r²SCAN predicts that La2GaSe (R-3m) has a resistivity from phonons at 300 K (in the basal plane) of 74.00 μΩ cm, a resistivity from phonons at 300 K (along c) of 121.2 μΩ cm, an electron-phonon coupling constant λ of 0.523 and an electrons' mean free path at 300 K of 3.445 nm.

r²SCAN predicts that Ba2SrGa2 (P-3m1) (remark: doubtful) has a resistivity from phonons at 300 K (in the basal plane) of 109.0 μΩ cm, a resistivity from phonons at 300 K (along c) of 136.8 μΩ cm, an electron-phonon coupling constant λ of 0.356 and an electrons' mean free path at 300 K of 4.712 nm.

r²SCAN gives Cu₃IrMg₄ (P4/mmm) a resistivity from phonons at 300 K (in the basal plane) of 8.132 μΩ cm, a resistivity from phonons at 300 K (along c) of 11.10 μΩ cm, an electron-phonon coupling constant λ of 0.312 and an electrons' mean free path at 300 K of 12.79 nm.

PBEsol predicts that ScZrGe (P4/nmm) has a resistivity from phonons at 300 K (in the basal plane) of 39.24 μΩ cm, a resistivity from phonons at 300 K (along c) of 83.65 μΩ cm, an electron-phonon coupling constant λ of 0.458 and an electrons' mean free path at 300 K of 3.621 nm.

r²SCAN gives C₂N₃Ta₂V₃ (P6̄m2) a resistivity from phonons at 300 K (in the basal plane) of 40.11 μΩ cm, a resistivity from phonons at 300 K (along c) of 414.1 μΩ cm, an electron-phonon coupling constant λ of 0.654 and an electrons' mean free path at 300 K of 2.783 nm.

r²SCAN gives Au₂PtZn₄ (R3̄m) a resistivity from phonons at 300 K (in the basal plane) of 8.255 μΩ cm, a resistivity from phonons at 300 K (along c) of 21.48 μΩ cm, an electron-phonon coupling constant λ of 0.340 and an electrons' mean free path at 300 K of 14.84 nm.

r²SCAN gives Cu₂MgSc₃ (P4/mmm) a resistivity from phonons at 300 K (in the basal plane) of 30.67 μΩ cm, a resistivity from phonons at 300 K (along c) of 39.09 μΩ cm, an electron-phonon coupling constant λ of 0.450 and an electrons' mean free path at 300 K of 4.813 nm.

r²SCAN predicts that Ge₂RuV₅ (P4̄m2) has a resistivity from phonons at 300 K (in the basal plane) of 77.87 μΩ cm, a resistivity from phonons at 300 K (along c) of 58.32 μΩ cm, an electron-phonon coupling constant λ of 0.522 and an electrons' mean free path at 300 K of 2.706 nm.

r²SCAN predicts that As₂Cu₂LaSr (P3̄m1) has a resistivity from phonons at 300 K (in the basal plane) of 54.48 μΩ cm, a resistivity from phonons at 300 K (along c) of 766.5 μΩ cm, an electron-phonon coupling constant λ of 0.395 and an electrons' mean free path at 300 K of 4.215 nm.

r²SCAN gives RhCu (I41/amd) a resistivity from phonons at 300 K (in the basal plane) of 20.36 μΩ cm, a resistivity from phonons at 300 K (along c) of 34.19 μΩ cm, an electron-phonon coupling constant λ of 0.299 and an electrons' mean free path at 300 K of 5.262 nm.

PBEsol gives CuPt₅Zn₂ (I4/mmm) (on the lattice of Mg2Pt5Cu) a resistivity from phonons at 300 K (in the basal plane) of 11.98 μΩ cm, a resistivity from phonons at 300 K (along c) of 12.57 μΩ cm, an electron-phonon coupling constant λ of 0.328 and an electrons' mean free path at 300 K of 8.848 nm.

r²SCAN gives Mo₅Sc (P4/mmm) a resistivity from phonons at 300 K (in the basal plane) of 11.17 μΩ cm, a resistivity from phonons at 300 K (along c) of 30.88 μΩ cm, an electron-phonon coupling constant λ of 0.396 and an electrons' mean free path at 300 K of 7.473 nm.

PBEsol predicts that Lu₂N (P3̄m1) (on the lattice of Y2N) has a resistivity from phonons at 300 K (in the basal plane) of 38.59 μΩ cm, a resistivity from phonons at 300 K (along c) of 67.71 μΩ cm, an electron-phonon coupling constant λ of 0.490 and an electrons' mean free path at 300 K of 3.366 nm.

r²SCAN gives AuCu₅Sn₂ (I4/mmm) (on the lattice of AuCu5Ga2) a resistivity from phonons at 300 K (in the basal plane) of 4.547 μΩ cm, a resistivity from phonons at 300 K (along c) of 4.887 μΩ cm, an electron-phonon coupling constant λ of 0.230 and an electrons' mean free path at 300 K of 19.80 nm.

PBEsol predicts that Ba₂NaSr (P4mm) (remark: doubtful) has a resistivity from phonons at 300 K (in the basal plane) of 72.18 μΩ cm, a resistivity from phonons at 300 K (along c) of 138.8 μΩ cm, an electron-phonon coupling constant λ of 0.365 and an electrons' mean free path at 300 K of 5.037 nm.

r²SCAN predicts that GaGeN₂Ti₄ (P6̄m2) has a resistivity from phonons at 300 K (in the basal plane) of 20.79 μΩ cm, a resistivity from phonons at 300 K (along c) of 46.03 μΩ cm, an electron-phonon coupling constant λ of 0.370 and an electrons' mean free path at 300 K of 5.824 nm.

r²SCAN gives Nb₂RhSi₂ (P4/mbm) a resistivity from phonons at 300 K (in the basal plane) of 80.77 μΩ cm, a resistivity from phonons at 300 K (along c) of 76.93 μΩ cm, an electron-phonon coupling constant λ of 0.534 and an electrons' mean free path at 300 K of 2.626 nm.

PBEsol gives Ta (Im3̄m) (+2% uniaxial strain along [001], other dimensions held) a resistivity from phonons at 300 K (in the basal plane) of 13.54 μΩ cm, a resistivity from phonons at 300 K (along c) of 14.09 μΩ cm, an electron-phonon coupling constant λ of 0.985 and an electrons' mean free path at 300 K of 3.421 nm. Experiment gives unstrained Ta (Im-3m) a resistivity of 12.45 μΩ cm (293 K) and an electron–phonon coupling constant of 0.65. Experiment gives unstrained Ta (body-centered cubic, Im-3m) a resistivity of 13.5 μΩ cm (293 K).

PBEsol predicts that Si3C (P3m1) has a resistivity from phonons at 300 K (in the basal plane) of 34.50 μΩ cm, a resistivity from phonons at 300 K (along c) of 67.03 μΩ cm, an electron-phonon coupling constant λ of 0.605 and an electrons' mean free path at 300 K of 5.275 nm.

PBEsol gives MoN₂Ta (P321) (remark: doubtful) a resistivity from phonons at 300 K (in the basal plane) of 149.9 μΩ cm, a resistivity from phonons at 300 K (along c) of 111.4 μΩ cm, an electron-phonon coupling constant λ of 1.043 and an electrons' mean free path at 300 K of 1.380 nm.

r²SCAN predicts that NiPZr (P6̄m2) has a resistivity from phonons at 300 K (in the basal plane) of 41.74 μΩ cm, a resistivity from phonons at 300 K (along c) of 47.19 μΩ cm, an electron-phonon coupling constant λ of 0.729 and an electrons' mean free path at 300 K of 3.315 nm.

r²SCAN predicts that AgBaGa (P4/nmm) has a resistivity from phonons at 300 K (in the basal plane) of 51.65 μΩ cm, a resistivity from phonons at 300 K (along c) of 335.6 μΩ cm, an electron-phonon coupling constant λ of 0.800 and an electrons' mean free path at 300 K of 2.665 nm.

r²SCAN gives BCHf₂ (P4/nmm) a resistivity from phonons at 300 K (in the basal plane) of 9.332 μΩ cm, a resistivity from phonons at 300 K (along c) of 16.45 μΩ cm, an electron-phonon coupling constant λ of 0.322 and an electrons' mean free path at 300 K of 11.46 nm.

r²SCAN gives ZnZr3Ti2 (P4/mmm) (remark: doubtful) a resistivity from phonons at 300 K (in the basal plane) of 112.2 μΩ cm, a resistivity from phonons at 300 K (along c) of 239.5 μΩ cm, an electron-phonon coupling constant λ of 1.944 and an electrons' mean free path at 300 K of 0.990 nm.